[r2SCAN meta-GGA] rocksaline MgWN2, interstitial hydrogen (H_i): relaxation volume Ω_rel of an interstitial hydrogen atom = 4.4 Å³, change in total magnetization of the cell upon insertion of one H atom = 0.00 μ_B
[r2SCAN meta-GGA] LiInSi2N4 in Pc, interstitial hydrogen (H_i): relaxation volume Ω_rel of an interstitial hydrogen atom = 9.5 Å³, change in total magnetization of the cell upon insertion of one H atom = 0.93 μ_B
[r2SCAN meta-GGA] ZnAl2SnP4 in I-4, interstitial hydrogen (H_i): relaxation volume Ω_rel of an interstitial hydrogen atom = 11.2 Å³, change in total magnetization of the cell upon insertion of one H atom = 0.00 μ_B
[r2SCAN meta-GGA] double perovskite Sr2ScTaO6 in P21/c, interstitial hydrogen (H_i): relaxation volume Ω_rel of an interstitial hydrogen atom = 3.7 Å³, change in total magnetization of the cell upon insertion of one H atom = 0.00 μ_B
[r2SCAN meta-GGA] Re2Al2GeSi in P4mm, interstitial hydrogen (H_i) (remark: in a cell of 24 atoms): relaxation volume Ω_rel of an interstitial hydrogen atom = 2.9 Å³
[r2SCAN meta-GGA] TaBO4 in I41/amd, interstitial H: relaxation volume Ω_rel of an interstitial hydrogen atom = 4.8 Å³, change in total magnetization of the cell upon insertion of one H atom = 1 μ_B